DFT results

[r²SCAN] fluorine at the Σ3 (112)[1-10] symmetric tilt grain boundary in fcc rhodium, one segregated atom for every 0.71 nm² of boundary (remark: not checked against measurements): free-surface segregation energy from a substitutional site in bulk Rh (negative if bound) (solute at its most stable site on either fracture surface) = -4.26 eV